DFT results

fourth intermediate in the aqueous cleavage of the Si-N bond of Si(NH2)2F-NH2 (a cluster model of silicon nitride) by HF with H3O⁺, 3 further explicit waters, etchant at 1 mol/L, its parts already together, associative path; at this point: adduct; B3LYP-D4/C-PCM; Si–N distance to the leaving group: 1.794 Å; new Si–O bond length: 1.846 Å; angle between the newly bound group and the leaving group at the reaction center: 88 degrees
the seventh transition state in the aqueous cleavage of the Si-N bond of Si(NH2)2F-NHSiH3 (a cluster model of silicon nitride) by water (helped by H2PO4⁻), 3 further explicit waters, etchant at 1 mol/L, associative path; at this point: H transfer; B3LYP-D4/C-PCM; Si–N distance to the leaving group: 1.874 Å; imaginary frequency (absolute value): 860 1/cm
first intermediate formed when aqueous HF cleaves the Si-N bond of the silicon nitride model cluster Si(NH₂)₂F-NHSiH₃, 3 further explicit waters, etchant at 1 mol/L, associative path; at this point: adduct; B3LYP-D4/C-PCM; Si–N distance to the leaving group: 1.725 Å
second transition state in the aqueous cleavage of the Si-N bond of SiH3-NHSiH3 (a cluster model of hydrogen-rich nitride or polysilazane) by HF, 3 further explicit waters, etchant at 1 mol/L, associative path; at this point: Si-N breaks; B3LYP-D4/C-PCM; Si–N distance to the leaving group: 2.900 Å; imaginary frequency (absolute value): 132 1/cm
third transition state in the aqueous cleavage of the Si-N bond of Si(NHSiH3)3-NH2 (a cluster model of silicon nitride) by HF with H3O⁺, 3 further explicit waters, etchant at 1 mol/L, its parts already together, associative path; at this point: Si-N breaks; B3LYP-D4/C-PCM; Si–N distance to the leaving group: 2.828 Å; imaginary frequency (absolute value): 61 1/cm
second intermediate in the aqueous cleavage of the Si-N bond of Si(NH2)3-NHSiH3 (a cluster model of silicon nitride) by two HF, 3 further explicit waters, etchant at 1 mol/L, its parts already together, associative path; at this point: adduct; B3LYP-D4/C-PCM; Si–N distance to the leaving group: 1.726 Å; new Si–F bond length: 1.715 Å; angle between the newly bound group and the leaving group at the reaction center: 91 degrees
third transition state in the aqueous cleavage of the Si-N bond of Si(NH2)2-NH in the ring Si(NH2)2NH(SiH2NH)2 (a cluster model of silicon nitride) by F⁻, 3 further explicit waters, etchant at 1 mol/L, associative path; at this point: Si-N breaks; B3LYP-D4/C-PCM; Si–N distance to the leaving group: 2.223 Å; imaginary frequency (absolute value): 102 1/cm
TS2 of the aqueous Si(NH₂)₂F-N(SiH₃)₂ + H2O reaction assisted by H₃PO₄ (Si–N cleavage, cluster model of SiN_x), 3 further explicit waters, etchant at 1 mol/L, associative path; at this point: H transfer; B3LYP-D4/C-PCM; Si–N distance to the leaving group: 1.744 Å; imaginary frequency (absolute value): 622 1/cm
activated complex in the gas-phase reaction between C₆H₅NH₂ and cyclic NHSiH₂NHSiH₂ yielding C₆H₅NHSiH₂NHSiH₂NH₂, singlet path; second reactant: a molecular model of a silazane ring of two Si; surface modeled: silicon nitride; ωB97X-D3(BJ); interatomic distance R(Si-N) of the incipient bond: 1.90 Å; Mayer's bond order for the nascent silicon-nitrogen bond: 0.70
second transition state in the aqueous cleavage of the Si-N bond of SiF3-NHSiH3 (a cluster model of silicon nitride) by F⁻, 1 further explicit water, etchant at 1 mol/L, associative path; at this point: Si-O forms and H transfer; B3LYP-D4/C-PCM; Si–N distance to the leaving group: 1.891 Å; imaginary frequency (absolute value): 1327 1/cm; silicon–oxygen separation along the forming bond: 1.945 Å; forming bond–leaving group bond angle: 76 degrees
fifth intermediate in the aqueous cleavage of the Si-N bond of Si(NH2)3-NH2 (a cluster model of silicon nitride) by water (helped by acetic acid), 3 further explicit waters, etchant at 1 mol/L, associative path; at this point: adduct; B3LYP-D4/C-PCM; Si–N distance to the leaving group: 1.944 Å; new Si–O bond length: 1.671 Å; angle between the newly bound group and the leaving group at the reaction center: 92 degrees
the first transition state in the aqueous cleavage of the Si-N bond of Si(NH2)3-NH2 (a cluster model of silicon nitride) by two HF, 3 further explicit waters, etchant at 1 mol/L, its parts already together, associative path; at this point: Si-F forms; B3LYP-D4/C-PCM; Si–N distance to the leaving group: 1.859 Å; imaginary frequency (absolute value): 151 1/cm; silicon–fluorine separation along the forming bond: 2.219 Å; forming bond–leaving group bond angle: 78 degrees
third TS of the aqueous Si(NH₂)₃-N(CH₃)SiH₃ + H₃PO₄ reaction (Si-N bond-breaking pathway, cluster model of SiCN), 3 further explicit waters, etchant at 1 mol/L, associative path; at this point: 2 H transfers; B3LYP-D4/C-PCM; Si–N distance to the leaving group: 1.983 Å; imaginary frequency (absolute value): 963 1/cm
the gas-phase reaction Si(CH3)2(N(CH3)2)2 + Si(NH2)4 → Si(CH3)2(N(CH3)2)(NHSi(NH2)3) + HN(CH3)2, second reactant: a molecular model of an amino group; surface modeled: silicon nitride; ωB97X-D3(BJ); bond length r(Si–N) (reactant 1, reacting bond): 1.73 Å; Mayer bond order of the reacting Si-N bond in the first reactant: 1.09; q_Hirshfeld(Si) in the first reactant: 0.43 e; r(H-N) for the reacting bond of reactant 2: 1.01 Å; Mayer bond order in reactant 2 of the H–N bond involved in the reaction: 0.95
second intermediate formed during Si–N scission of the Si3N4 model cluster SiF₃-N(SiH₃)₂ by OH⁻ in water, 3 further explicit waters, etchant at 1 mol/L, associative path; at this point: adduct; B3LYP-D4/C-PCM; Si–N distance to the leaving group: 1.807 Å
third transition state in the aqueous cleavage of the Si-N bond of SiF3-N(SiH3)2 (a cluster model of silicon nitride) by acid hydrolysis with H3O⁺, 3 further explicit waters, etchant at 1 mol/L, associative path; at this point: H transfer; B3LYP-D4/C-PCM; Si–N distance to the leaving group: 1.805 Å; imaginary frequency (absolute value): 891 1/cm
the first intermediate in the aqueous cleavage of the Si-N bond of SiF3-N(SiH3)2 (a cluster model of silicon nitride) by HF with acetic acid, 3 further explicit waters, etchant at 1 mol/L, its parts already together, associative path; at this point: adduct; B3LYP-D4/C-PCM; Si–N distance to the leaving group: 1.729 Å
second transition state in the aqueous cleavage of the Si-N bond of Si(OH)3-NH2 (a cluster model of silicon nitride) by H3PO4 with H3O⁺, 3 further explicit waters, etchant at 1 mol/L, its parts already together, associative path; at this point: Si-N breaks and H transfer; B3LYP-D4/C-PCM; Si–N distance to the leaving group: 3.046 Å; imaginary frequency (absolute value): 126 1/cm
first intermediate species in the mechanism by which OH⁻ splits the Si–N linkage of Si(NH₂)₃–N(CH₃)₂ (a molecular cluster model of SiCN) in water, 3 further explicit waters, etchant at 1 mol/L, associative path; at this point: adduct; B3LYP-D4/C-PCM; Si–N distance to the leaving group: 1.924 Å; new Si–O bond length: 1.823 Å; angle between the newly bound group and the leaving group at the reaction center: 179 degrees
the transition state of the gas-phase reaction NH3 + cyclo[CH2SiH2CH2SiH2] → CH3SiH2CH2SiH2NH2, singlet path; second reactant: a molecular model of a carbosilane ring of two Si; surface modeled: a low-k organosilicate; ωB97X-D3(BJ); interatomic distance R(Si-N) of the incipient bond: 1.90 Å; Mayer's bond order for the nascent silicon-nitrogen bond: 0.70
third transition state for Si–N bond cleavage by aqueous HF in the silicon nitride cluster model SiF₃-N(SiH₃)₂, 3 further explicit waters, etchant at 1 mol/L, associative path; at this point: Si-O forms; B3LYP-D4/C-PCM; Si–N distance to the leaving group: 1.941 Å; imaginary frequency (absolute value): 85 1/cm; silicon–oxygen separation along the forming bond: 3.007 Å; forming bond–leaving group bond angle: 87 degrees
fifth intermediate in the aqueous cleavage of the Si-N bond of Si(NH2)2(OH)-NHSiH3 (a cluster model of silicon nitride) by two HF, 3 further explicit waters, etchant at 1 mol/L, its parts already together, associative path; at this point: adduct; B3LYP-D4/C-PCM; Si–N distance to the leaving group: 1.997 Å
seventh transition state in the aqueous cleavage of the Si-N bond of Si(NH2)2F-NHSiH3 (a cluster model of silicon nitride) by water (helped by H3PO4), 3 further explicit waters, etchant at 1 mol/L, associative path; at this point: 2 H transfers; B3LYP-D4/C-PCM; Si–N distance to the leaving group: 1.850 Å; imaginary frequency (absolute value): 398 1/cm
sixth transition state in the aqueous cleavage of the Si-N bond of Si(NH2)F2-NH2 (a cluster model of silicon nitride) by water (helped by H3PO4), 3 further explicit waters, etchant at 1 mol/L, associative path; at this point: Si-O forms and H transfer; B3LYP-D4/C-PCM; Si–N distance to the leaving group: 1.912 Å; imaginary frequency (absolute value): 83 1/cm; silicon–oxygen separation along the forming bond: 2.758 Å; forming bond–leaving group bond angle: 82 degrees
first intermediate in the aqueous cleavage of the Si-N bond of Si(OH)-NH at a corner of the cage Si4(NH)6, whose other corners bear H (a cluster model of silicon nitride) by water (helped by H3PO4), 3 further explicit waters, etchant at 1 mol/L, associative path; at this point: adduct; B3LYP-D4/C-PCM; Si–N distance to the leaving group: 1.759 Å
gas-phase reaction Si(CH3)3(NHSi(CH3)3) + Si(NH2)4 → Si(CH3)3(NH2) + Si(CH3)3(NHSi(NH2)3), second reactant: a molecular model of an amino group; surface modeled: silicon nitride; ωB97X-D3(BJ); bond length r(Si–N) (reactant 1, reacting bond): 1.73 Å; Mayer bond order of the reacting Si-N bond in the first reactant: 1.08; Hirshfeld charge of the reaction-site Si atom in the first reactant: 0.42 e; r(Si-N) for the reacting bond of reactant 2: 1.72 Å; Mayer bond order in reactant 2 of the Si–N bond involved in the reaction: 1.18; Hirshfeld charge at the Si center of the second reactant: 0.46 e
second intermediate in the aqueous cleavage of the Si-N bond of SiF3-NHSiH3 (a cluster model of silicon nitride) by acid hydrolysis with H3O⁺, 3 further explicit waters, etchant at 1 mol/L, associative path; at this point: adduct; B3LYP-D4/C-PCM (remark: a structure keeps a stray imaginary mode); Si–N distance to the leaving group: 1.945 Å; new Si–O bond length: 1.668 Å; angle between the newly bound group and the leaving group at the reaction center: 87 degrees
sixth transition state in the aqueous cleavage of the Si-N bond of Si(NH2)2(OH)-N(SiH3)2 (a cluster model of silicon nitride) by water (helped by H3PO4), 3 further explicit waters, etchant at 1 mol/L, associative path; at this point: Si-O forms; B3LYP-D4/C-PCM; Si–N distance to the leaving group: 1.763 Å; imaginary frequency (absolute value): 73 1/cm; silicon–oxygen separation along the forming bond: 2.471 Å; forming bond–leaving group bond angle: 179 degrees
fourth intermediate in the aqueous cleavage of the Si-N bond of Si(NH2)3-NHSiH3 (a cluster model of silicon nitride) by H3PO4, 3 further explicit waters, etchant at 1 mol/L, associative path; at this point: adduct; B3LYP-D4/C-PCM; Si–N distance to the leaving group: 1.993 Å; new Si–O bond length: 1.671 Å; angle between the newly bound group and the leaving group at the reaction center: 87 degrees
first intermediate (IM1) in the aqueous reaction of the OH⁻ ion with Si(NHSiH₃)(NH₂)₂-NHSiH₃ (silicon nitride cluster model, Si-N cleavage), 3 further explicit waters, etchant at 1 mol/L, associative path; at this point: adduct; B3LYP-D4/C-PCM; Si–N distance to the leaving group: 1.771 Å; new Si–O bond length: 1.846 Å; angle between the newly bound group and the leaving group at the reaction center: 91 degrees
fourth intermediate in the aqueous cleavage of the Si-N bond of SiF3-NHSiH3 (a cluster model of silicon nitride) by water (helped by H2SO4), 3 further explicit waters, etchant at 1 mol/L, its parts already together, associative path; at this point: adduct; B3LYP-D4/C-PCM; Si–N distance to the leaving group: 1.964 Å
fourth transition state in the aqueous cleavage of the Si-N bond of SiF3-N(SiH3)2 (a cluster model of silicon nitride) by H2PO4⁻, 3 further explicit waters, etchant at 1 mol/L, associative path; at this point: H transfer; B3LYP-D4/C-PCM; Si–N distance to the leaving group: 1.908 Å; imaginary frequency (absolute value): 698 1/cm